{"compound": "bare Ru(0001)", "system": "reaction Ru(dmpd)2 → C14H21Ru* + H* (by C-H scission; Ru(dmpd)2 = bis(2,4-dimethylpentadienyl)ruthenium), 1.01 nm² cell", "method": "optB88-vdW//r²SCAN+rVV10", "remark": "r2SCAN+rVV10 missed its lab check on barriers; crowded by its periodic images", "transition-state energy (relative to the separated reactants) [eV]": -2.60}
{"compound": "a-HfO₂ slab with 6.7 surface OH per nm²", "system": "reaction MoO2Cl2 → MoO2Cl* + Cl* at a full inhibitor layer of butanethiol (bound by BuSH + OH* → C4H9S* + H2O; 3.3 per nm²), 1.19 nm² of surface per supercell", "method": "rev-vdW-DF2//r²SCAN+rVV10", "remark": "not checked against measurements; from a constrained structure, not a true saddle; one patch of a glass that a learned potential made", "transition-state energy (relative to the separated reactants) [eV]": -0.46, "activation barrier (from the adsorbed state) [eV]": 0.59, "shift of the transition-state energy by the inhibitor (inhibited less uninhibited surface, each at its best site) [eV]": 0.88}
{"compound": "a-SiO₂ slab with 4.1 surface OH per nm²", "system": "reaction O-[C5H13O2Si]* + Hf(MeCp)2Me(OMe) → O-Hf(MeCp)2(OMe)* + [C5H13O2Si]Me (Hf(MeCp)2Me(OMe) = methoxo(methyl)bis(methylcyclopentadienyl)hafnium) at a full inhibitor layer of trimethoxy(propyl)silane (bound by Si(nPr)(OMe)3 + H* → SiC5H13O2* + CH4O; 2.8 per nm²), less one molecule per cell,, 1.45 nm² of surface per supercell", "method": "optB88-vdW//r²SCAN+rVV10", "remark": "not checked against measurements; a spectator ligand has slipped on or left its metal; an unconfirmed saddle; one patch of a glass that a learned potential made; the slab has a lower form", "transition-state energy (relative to the separated reactants) [eV]": 1.22, "activation barrier (from the adsorbed state) [eV]": 2.42}
{"compound": "NH₂/NH-terminated amorphous Si₃N₄ (4.3 NH₂/nm², 4.3 NH/nm²)", "system": "reaction N-H* + HfCp(OMe)3 → N-Hf(C5H5)(OMe)2* + MeOH (HfCp(OMe)3 = (cyclopentadienyl)trimethoxohafnium) at a full inhibitor layer of acetic acid (bound by AcOH + NH2* → C2H3O2* + NH3; 4.3 per nm²), 1.16 nm² of surface per supercell", "method": "ωB97M-V//r²SCAN+rVV10", "remark": "not checked against measurements; its edge-sharing tetrahedra may be unusually reactive; one patch of a glass that a learned potential made; the slab has a lower form", "transition-state energy (relative to the separated reactants) [eV]": 0.38, "activation barrier (from the adsorbed state) [eV]": 1.35, "shift of the transition-state energy by the inhibitor (inhibited less uninhibited surface, each at its best site) [eV]": 0.99, "reaction energy (from the separated reactants to the adsorbed products) [eV]": 0.22, "reaction energy (from the separated reactants to the separated products) [eV]": 0.46}
{"compound": "bare tungsten(110)", "system": "reaction Mo(NtBu)2(NMe2)2 → Mo(NtBu)2(NMe2)* + NMe2* (Mo(NtBu)2(NMe2)2 = bis(tert-butylimido)bis(dimethylamido)molybdenum) at a full inhibitor layer of (dimethylamino)trimethylsilane (bound by SiMe3(NMe2) → SiC5H14N* + ½ H2; 2.0 per nm²), less one molecule per cell,, 1.48 nm² of surface per supercell", "method": "rev-vdW-DF2//r²SCAN+rVV10", "remark": "not checked against measurements; an unconfirmed saddle; the inhibitors move aside, over an unknown barrier", "transition-state energy (relative to the separated reactants) [eV]": -2.46, "activation barrier (from the adsorbed state) [eV]": 0.32, "shift of the transition-state energy by the inhibitor (inhibited less uninhibited surface, each at its best site) [eV]": 2.29}
{"compound": "a-Al₂O₃ slab with 7.2 surface OH per nm²", "system": "reaction O-H* + Ru(EtCp)2 → O-Ru(EtCp)* + EtCpH (Ru(EtCp)2 = bis(ethylcyclopentadienyl)ruthenium) at a full inhibitor layer of (dimethylamino)trimethylsilane (bound by SiMe3(NMe2) + H* → SiC3H9* + C2H7N; 2.7 per nm²), 1.11 nm² of surface per supercell", "method": "r²SCAN+rVV10", "remark": "not checked against measurements; a higher saddle may lie on the way; from a constrained structure, not a true saddle; one patch of a glass that a learned potential made; the slab has a lower form", "transition-state energy (relative to the separated reactants) [eV]": 2.77, "activation barrier (from the adsorbed state) [eV]": 3.53, "shift of the transition-state energy by the inhibitor (inhibited less uninhibited surface, each at its best site) [eV]": 1.90}